DFT results

Q: What does r2SCAN+rVV10 give for AgInC2O6 [R-3]?
A: The bulk modulus K is 88 GPa.

Q: What does r2SCAN+rVV10 give for Cd6Te5S [Cm]?
A: The bulk modulus K is 45 GPa.

Q: What does r2SCAN give for Sc2PaCsAs2Te2 [R-3m]?
A: The bulk modulus K is 53 GPa.

Task: estimate the r2SCAN result for Zr8PdP4Se8 [R-3m].
Answer: bulk modulus K 68 GPa

Task: estimate the r2SCAN+rVV10 result for TlAgSe2 [Pna21].
Answer: bulk modulus K 49 GPa

Task: estimate the r2SCAN result for SrTeO4 [Pbcn].
Answer: bulk modulus K 83 GPa

Q: What does r2SCAN give for Ti4Au2N3 [P-3m1]?
A: The bulk modulus K is 207 GPa.

Task: estimate the r2SCAN result for Cu7Se4 [Pnma].
Answer: bulk modulus K 78 GPa